DFT results

Formula, Space group, System, Theory, Remark, Result
Y2BiO2, "I4/mmm, #139", -, SevenNet-0 (machine-learned potential), -, volume 20.8 Å^3/atom
Zr2TaC2N, "I4/mmm, #139", "substitutional tin impurity at the zirconium site (SnZr), 1 in every 10 substituted", AM05, doubtful: it includes the strain energy of another functional's geometry, substitutional energy 5.85 eV
Nb2S3Se, "P3m1, #156", "neutral niobium vacancy (VNb) (next to 3 S and 3 Se), 24-atom supercell", PBE+D3(BJ), -, mean radial shift ⟨Δr⟩ of the defect's first neighbours (negative if inward) 0.048 Å; largest atomic shift in the host crystal 0.531 Å
ScFeGe, "P31m, #157", "neutral iron vacancy (VFe), 27-atom supercell", PBE, -, mean radial shift ⟨Δr⟩ of the defect's first neighbours (negative if inward) 0.010 Å; largest atomic shift in the host crystal 0.093 Å